AgAlTe2 (silver aluminum telluride) (I-42d), Hg replacing Ag (HgAg), 1 in 8 by revTPSS (remark: doubtful) => net μ_spin per cell 0.500 Bohr magnetons, maximum site-projected spin moment 0.125 Bohr magnetons
Mg3HgZn2S6 (Cm), Au replacing Mg (AuMg) (site 2 of 3), 1 in 9 by PBEsol+U => net μ_spin per cell 0.998 Bohr magnetons, maximum site-projected spin moment 0.257 Bohr magnetons
Mg2Co3CuO8 (R3m), neutral Cu-on-Mg antisite (CuMg) (6-fold site), 28-atom cell by MS0 => net μ_spin per cell 5 Bohr magnetons, maximum site-projected spin moment 0.954 Bohr magnetons
GdSF (gadolinium fluorosulfide) (P4/nmm), neutral interstitial Li atom (Li_i), 24-atom cell by GGA-PBEsol (remark: doubtful) => net μ_spin per cell 55.22 Bohr magnetons, maximum site-projected spin moment 6.833 Bohr magnetons
chalcopyrite zinc silicon phosphide (I-42d), Na replacing Zn (NaZn), 1 in 8 by r²SCAN+D3(BJ) => net μ_spin per cell 1 Bohr magnetons, maximum site-projected spin moment 0.118 Bohr magnetons
MgO (magnesium oxide), Cr replacing Mg (CrMg), 1 in 27 by AM05 => net μ_spin per cell 4 Bohr magnetons, maximum site-projected spin moment 3.444 Bohr magnetons
Na2PbMnCl6 (R3), Cr replacing Mn (CrMn), 1 in 4 by r²SCAN => net μ_spin per cell 19 Bohr magnetons, maximum site-projected spin moment 4.567 Bohr magnetons
NaBiHf2O6 (C2/m), vanadium replacing Hf, 1 in 6 by GGA-PBEsol => net μ_spin per cell 1 Bohr magnetons
Mg5ZnO6 (P-3m1), In replacing Zn (InZn), 1 in 4 by GGA-PBEsol (remark: doubtful) => net μ_spin per cell 0.120 Bohr magnetons, maximum site-projected spin moment 0.016 Bohr magnetons
K3V5O14 (P31m), Ti substituting for V (4-fold site), 1 in 10 by TASK => net μ_spin per cell 1 Bohr magnetons, maximum site-projected spin moment 0.265 Bohr magnetons
In5As3S3 (Pm), N replacing S (NS) (2-fold site), 1 in 9 by PBEsol+D3(BJ) => net μ_spin per cell 1 Bohr magnetons, maximum site-projected spin moment 0.959 Bohr magnetons
Mg2Cd2S3Se (R3m), neutral Mg-site vacancy (VMg) (next to 3 S and 1 Se), 32-atom cell by GGA-PBEsol (remark: doubtful) => net μ_spin per cell 0.248 Bohr magnetons, maximum site-projected spin moment 0.099 Bohr magnetons
CrPd9Ag2 (P4/mmm), Cd replacing Pd (CdPd) (site 1 of 4), 1 in 18 by DFT-LDA (remark: not the ground state; doubtful) => net μ_spin per cell 5.634 Bohr magnetons
AlVO4 (aluminium vanadate) (P2/c), Ge replacing Al (Ge_Al), 1 in 4 by GGA-PBEsol => net μ_spin per cell 1 Bohr magnetons, maximum site-projected spin moment 0.350 Bohr magnetons
Cu2MnSiSe4 (I-42m), neutral interstitial Li atom (Li_i), 32-atom cell by vdW-DF2 => net μ_spin per cell 19 Bohr magnetons, maximum site-projected spin moment 4.034 Bohr magnetons
magnesium aluminate spinel, Hg replacing Al (HgAl), 1 in 16 by TM => net μ_spin per cell 1 Bohr magnetons, maximum site-projected spin moment 0.186 Bohr magnetons